DFT results

## Au5Sn in R32, Lu substituting for Au (next to 10 Au and 2 Sn), 1 in 20
r²SCAN results
remark: doubtful
substitution energy: -2.3 eV

## Ti6NbMoC4 in R3m, Pb substituting for Ti (site 1 of 2), 1 in 12
r2SCAN+SOC results
remark: doubtful: it includes the strain energy of another functional's geometry
substitution energy: 3.5 eV

## Cu₂GeHgSe₂Te₂ in C2, chlorine dopant on a tellurium site, sublattice concentration 1/8
BEEF-vdW results
remark: doubtful: it includes the strain energy of another functional's geometry
substitution energy: -0.3 eV

## Cu₃Sb₄Y₃ in I4̄3d, germanium dopant on an antimony site, sublattice concentration 1/16
r²SCAN results
substitution energy: 0.9 eV

## As₄Hf₂Pd₄Ti in P1, scandium dopant on a hafnium site (15-fold site), sublattice concentration 1/6
HSE06 results
remark: doubtful: it includes the strain energy of another functional's geometry
substitution energy: -0.5 eV

## GeO₄Zr in I4₁/a, silver dopant on a germanium site, sublattice concentration 1/4
PET-OMat-S (machine-learned potential) results
substitution energy: 7.1 eV

## HNRa in I4mm, oxygen dopant on a nitrogen site, sublattice concentration 1/8
rSCAN results
remark: doubtful: it includes the strain energy of another functional's geometry
substitution energy: -2.1 eV

## Sn3GeSSe7 in P3m1, Bi substituting for Se (site 6 of 7), 1 in 21
r2SCAN+rVV10 results
remark: doubtful: it includes the strain energy of another functional's geometry
substitution energy: 1.7 eV

## gamma′-AlNi₃ in Pm3̄m, niobium dopant on an aluminum site, sublattice concentration 1/8
r²SCAN results
substitution energy: 0.4 eV

## Hf₂Te₆Ti in P3̄m1, iodine dopant on a tellurium site (site 1 of 3), sublattice concentration 1/24
r2SCAN+D3(BJ) results
substitution energy: -0.2 eV

## β-HfS₃Sr, potassium dopant on a strontium site, sublattice concentration 1/8
GGA-PBEsol results
remark: doubtful
substitution energy: 3.4 eV

## HfPdSb in Pnma, Bi substituting for Sb, 1 in 8
MACE-MPA-0 (machine-learned potential) results
substitution energy: 1.1 eV

## Pd₂Si in P31m, scandium dopant on a palladium site (4-fold site), sublattice concentration 1/18
GGA-PBEsol results
substitution energy: 0.7 eV

## C₆Ti₂V₃Zr in C2/m, molybdenum dopant on a titanium site, sublattice concentration 1/4
HSE06 results
remark: doubtful: it includes the strain energy of another functional's geometry
substitution energy: 2.2 eV

## InTiZr₂ in P4/mmm, tantalum dopant on a zirconium site, sublattice concentration 1/16
HSE06 results
substitution energy: 0.5 eV

## C₂SiTa in Cm, germanium dopant on a carbon site (site 5 of 8), sublattice concentration 1/24
GGA-PBEsol results
remark: doubtful: it relaxed to a cell whose proportions differ from the given one's by over 8%
substitution energy: 2.7 eV

## rock-salt CZr, gallium dopant on a zirconium site, sublattice concentration 1/16
PET-OMat-S (machine-learned potential) results
substitution energy: 5.4 eV

## L10 FeNi, vanadium dopant on an iron site, sublattice concentration 1/16
GGA-PBEsol results
remark: doubtful
substitution energy: -0.5 eV

## I₆KPb₂Rb in R3, selenium dopant on an iodine site (site 1 of 2), sublattice concentration 1/18
vdW-DF-C09 results
remark: doubtful: it includes the strain energy of another functional's geometry
substitution energy: 2.1 eV

## akimotoite (MgSiO3) in R-3, Ru substituting for Si, 1 in 14
r2SCAN-L results
remark: doubtful: it includes the strain energy of another functional's geometry
substitution energy: 5.7 eV

## ordered Sn₀.₅Ge₀.₁₂₅Si₀.₃₇₅ in Amm2, phosphorus dopant on a germanium site, sublattice concentration 1/4
r²SCAN results
substitution energy: 0.3 eV

## NTi₃Zn₃ in Fd3̄m, vanadium dopant on a titanium site, sublattice concentration 1/12
HSE06 results
substitution energy: 0.5 eV

## CrS₆V₂ in P1̄, molybdenum dopant on a chromium site, sublattice concentration 1/4
PET-OMat-S (machine-learned potential) results
remark: doubtful: it includes the strain energy of another functional's geometry
substitution energy: -0.3 eV

## chalcopyrite CdGeP₂, tellurium dopant on a phosphorus site, sublattice concentration 1/16
PBEsol+D3 results
remark: doubtful: it includes the strain energy of another functional's geometry
substitution energy: 1.0 eV

## Pd₂Sc₂Sn in P4/mbm, lead dopant on a tin site, sublattice concentration 1/6
r²SCAN results
substitution energy: 0.5 eV

## Sc4CuC2Sb in P-6m2, In substituting for Sb, 1 in 4
r2SCAN+SOC results
remark: doubtful: it includes the strain energy of another functional's geometry
substitution energy: 0.4 eV

## pyrite-type N₂Pd, vanadium dopant on a palladium site, sublattice concentration 1/16
MACE-MPA-0 (machine-learned potential) results
substitution energy: -1.9 eV

## Ag3In in C2/m, Sn substituting for In, 1 in 8
MACE-MPA-0 (machine-learned potential) results
substitution energy: 0.1 eV

## Be₂CsI₅ in C2, tellurium dopant on an iodine site (site 1 of 3), sublattice concentration 1/20
r2SCAN+D3(BJ)-ATM results
remark: doubtful: it includes the strain energy of another functional's geometry
substitution energy: 2.1 eV

## V9Te8 in P1, Bi substituting for V (site 1 of 9), 1 in 18
r²SCAN results
remark: doubtful
substitution energy: -1.9 eV

## LaP₂ in Cc, barium dopant on a lanthanum site (site 3 of 4), sublattice concentration 1/8
LDA results
remark: doubtful: it includes the strain energy of another functional's geometry
substitution energy: 1.9 eV

## BaNiGe in Pnma, Sb substituting for Ge, 1 in 8
r²SCAN results
substitution energy: -0.6 eV